{"formula": "dizirconium silicide(10-10) slab", "sg": "P-62m, hexagonal", "case": "thickness t = 6.3 Å", "xc": "AM05", "work function [eV]": 3.0}
{"formula": "zinc metagermanate ilmenite", "case": "substitutional lead on the zinc site (Pb_Zn), 1 out of 8", "xc": "evGW@r2SCAN", "computed widest gap near the Fermi level [eV]": 3.893, "computed gap between filled and empty levels [eV]": 3.893}
{"formula": "MnP-type nickel monosilicide", "sg": "Pnma, orthorhombic", "case": "neutral silicon-on-nickel antisite defect (Si_Ni), Si-rich case, periodic cell with 32 atoms", "xc": "r2SCAN", "formation energy [eV]": 2.1}
{"formula": "La-Zn-In compound La3Zn8In3", "sg": "C2/m, monoclinic", "case": "substitutional cadmium on the indium site (Cd_In) (8-fold site), 1 out of 6", "xc": "rev-vdW-DF2", "density of states within about 0.4 eV of the Fermi level [states/eV per atom]": 0.522}